Simulation summary

When TiO₂ in the rutile structure with Y on 2 of the Ti sites and Li on 2 of the interstitial sites in 8 formula units (most stable configuration found, cell and ions fully relaxed, C2 symmetry, ideal rutile axes (a ≤ b)) is calculated with LDA (remark: the same calculation in PBEsol on the r2SCAN+rVV10 structure missed its lab check), the ion-clamped dielectric constant in the a direction is 5.48, the ε^∞_bb is 5.54 and the high-frequency relative permittivity parallel to the c axis is 6.27.
We ran scalar-relativistic MP2 on a single gas-phase pair of neutral Mn and Tc atoms (ΔE = E_pair − ΣE_atom, lowest electronic state identified) (remark: not checked against measurements; less sure, as one determinant describes the pair poorly; far from CCSD(T), as second order isn't enough) and found that its interatomic potential energy U(r) at r = 1.4 Å is 0.530 eV and its interatomic potential energy U(r) at r = 1.5 Å is -2.315 eV.
When a Ga atom (bonded to 4 O at 1.80 to 1.87 Å) in amorphous InGaZnO4 of low density (4.75 g/cm³) (defect-free, quenched sample 1) is calculated with LAK on r2SCAN geometries (remark: such values missed their lab check; a learned potential made the glass; the sign means little, as η is near 1), the ⁷¹Ga quadrupole coupling C_Q (eQV_zz/h) is -12.1 MHz.
When Cl_ad on free-standing monolayer PdSe₂ (pentagonal) is calculated with HSE06, the equilibrium charge state at midgap is 0.00 e, the largest stable q (signed) is 1 e and the most negative stable charge state is -1 e.